vacuum-separated Hf0.5Zr0.5O2 (101) slab containing 6 cation planes and constructed from the tetragonal structure (space group P42/nmc), indexed on a 3.6 × 3.6 × 5.2 Å cell, Hf and Zr in alternate planes, with 2 H2O taken up on each face, doped with 2 La for Hf and 1 O vacancy per 45 Å² cell, dopants in the outermost cation layer at the face with the higher vacuum level before doping
functional: r²SCAN on r²SCAN+rVV10 geometries
remark: not checked against measurements; includes a lasting rearrangement of the host
solution energy E_sol of La from hexagonal La2O3, with release of monoclinic HfO2: -0.625 eV per La

free-standing (001) slab of antipolar orthorhombic (Pbca) ZrO2 with 6 cation layers, bare slab with 2 La replacing Zr in the second cation layer and 1 oxygen vacancy per 53 Å² in-plane cell, indices in the 10.1 × 5.3 × 5.1 Å basis
functional: r²SCAN+rVV10
remark: not checked against measurements
solution energy E_sol of La from hexagonal La2O3, with release of monoclinic ZrO2: -0.239 eV per La
ΔE_vac(doped) − ΔE_vac(undoped) with ΔE_vac taken as dopant-side face minus far face: 1.28 eV